First-principles data

With r²SCAN, we obtain for KClF6 in R-3 a computed smallest direct gap of 3.603 eV.